In3I2Br (space group P-3m1) / r2SCAN+rVV10 / computed direct band gap 1.19 eV